Calculated properties

α-quartz SiO2 (space group P3221), vacancy of O next to a vacancy of Si, charge 0, atom: Si with 4 O at 1.61 to 1.69 Å, 1.4 Å from the defect | DFT (r2SCAN) (remark: the pair came apart as it relaxed) | ground-state Bader charge of Si: 3.21 e | Δq_Bader(Si) relative to the pristine bulk: -0.02 e
F-covered Si(100)-p(2×1) with all dimers doubly occupied (one F per dimer Si), Si atom (bonded to 3 C and N) of intact adsorbed SiMe3(NMe2), adsorbed at a surface density of 0.85 × 10¹⁴ per cm² | r2SCAN on r2SCAN+rVV10 geometries | Bader charge on Si in the ground state: 2.83 e | final-state Bader charge of Si, including the core-hole charge: 1.94 e | change in adsorbate Bader electron population from the ground state to the core-hole state (overestimates electron transfer): 0.14